When GdErO$_2$Se (space group No. 156) is calculated with r2SCAN, the formation energy is -3.4 eV per atom. We ran r2SCAN+SOC on CrAl$_2$ (space group No. 63) and found that its magnetic anisotropy constant is 0.19 MJ/m³ and its magnetic anisotropy energy is 0.050 meV per magnetic atom. When Cu$_2$Sn$_3$ (space group No. 194) is calculated with r2SCAN, the colour CIELAB (L*) is 91, the colour CIELAB (a*) is 0.00, the colour CIELAB (b*) is 5 and the colour CIELAB (C*) is 5. We ran r2SCAN on CrIrPt (space group No. 107) and found that its magnetic moment is 0.0 μB per atom. We ran r2SCAN on ScPdGa (space group No. 194) and found that its field gradient Vzz (Sc) is -0.35 ×10²¹ V/m², its field gradient's asymmetry (Sc) is 0.00, its quadrupole coupling size (Sc) is 1.89 MHz, its highest NQR line (Sc) is 0.404 MHz, its field gradient Vzz (Pd) is 14.1 ×10²¹ V/m² and its field gradient's asymmetry (Pd) is 0.00. We ran r2SCAN on Sc2Ti3Ge4 (space group P21/c) and found that its plasma frequency is 2.36 eV, its rms Fermi velocity is 2.40 ×10⁵ m/s, its resistivity times mean free path is 22.5 ×10⁻¹⁶ Ω m², its lowest plasma frequency is 2.15 eV, its highest plasma frequency is 2.57 eV and its resistivity times mean free path along best axis is 19.7 ×10⁻¹⁶ Ω m². We ran r2SCAN on Ta$_8$Nb$_3$W$_2$ (space group No. 2) and found that its elastic constant (C44) is 64.2 GPa, its elastic constant (C55) is 62.8 GPa, its elastic constant (C66) is 65.4 GPa, its elastic constant (C14) is -5.9 GPa, its elastic constant (C15) is 3.2 GPa and its elastic constant (C16) is -2.5 GPa. When AgZn$_2$InTe$_4$ (space group No. 121) is calculated with r2SCAN+rVV10, the calculated least direct gap is 1.08 eV and the calculated band gap with spin-orbit coupling is 0.84 eV. We ran r2SCAN+SOC on BaAl$_2$Br$_8$ (space group No. 13) and found that its valence spin splitting is 0.00 meV, its valence spin splitting coefficient α is 0.00 eV Å, its conduction spin splitting is 0.00 meV and its conduction spin splitting coefficient α is 0.00 eV Å. In the lab, BaTiO3 (tetragonal, P4mm) shows a refractive index of 2.42 (single crystal, at 630 nm, in the basal plane, 298 K) and a refractive index of 2.365 (along c, 303 K, typical value). We ran r2SCAN shifted to the HSE06 gap on BaTiO$_3$ (space group No. 194) and found that its refractive index at 589 nm (across c) is 2.22 and its refractive index at 589 nm (along c) is 2.31. We ran HSE06 on YZrIrO6 (space group P-31c) and found that its calculated least direct gap is 1.58 eV. We ran r2SCAN on Sr$_4$GeN$_4$ (space group No. 15) and found that its volume is 18 Å³ per atom. When HgSe (space group Pnma) is calculated with r2SCAN+rVV10 shifted to the HSE06 gap, the calculated onset above band gap is 0.01 eV, the onset of direct absorption at 10 per μm is 2.01 eV, the direct absorption at 589 nm is 11 per μm and the efficiency of an ideal solar cell 0.5 μm thick by direct absorption is 24.8 %. When Ta$_3$Al$_2$C (space group No. 213) is calculated with r2SCAN, the field gradient Vzz (Ta) is -39.6 ×10²¹ V/m², the field gradient's asymmetry (Ta) is 0.90, the quadrupole coupling size (Ta) is 3035 MHz, the highest NQR line (Ta) is 593 MHz, the field gradient Vzz (Al) is -1.17 ×10²¹ V/m² and the field gradient's asymmetry (Al) is 0.00. When Ca2CrN3 (space group P-1) is calculated with r2SCAN, the mean Bader charge (Ca) is 1.50 e, the mean Bader charge (Cr) is 1.58 e and the mean Bader charge (N) is -1.53 e. When Y$_4$Pd$_3$Au (space group No. 25) is calculated with r2SCAN, the bulk modulus is 89 GPa.